Simulation summary

Q: What does GGA-PBEsol give for Hf5Fe4Zn intermetallic [P4/mmm] (remark: without LO-TO splitting)?
A: The highest Γ-point phonon frequency is 241 cm^-1.

Q: What does MACE-MPA-0 (machine-learned potential) give for Y6AsSb5 [C2/m] (remark: without LO-TO splitting)?
A: The highest Γ-point phonon frequency is 173 cm^-1.

Task: estimate the GGA-PBEsol result for MnAu2Ag intermetallic [I-4m2] (remark: without LO-TO splitting).
Answer: highest Γ-point phonon frequency 182 cm^-1

Task: estimate the GGA-PBEsol result for FeCoPd2 intermetallic [I4/mmm] (remark: without LO-TO splitting).
Answer: highest Γ-point phonon frequency 247 cm^-1